First-principles data

Sr$_2$YMnO$_5$ (P4/nmm); r2SCAN+U; magnetic moment per atom 0.00 μB per atom
Na2 O6 Ru1 Sb1 (No. 148), bands: r2scan; DFT-r2SCAN; energy width W of the d bands nearest the Fermi level 2.39 eV; dominant hopping parameter t for the frontier d bands 0.364 eV; dimensionality of the network of ions linked by large transfer integrals 2; variation in orbital energy among the frontier d orbitals 0.31 eV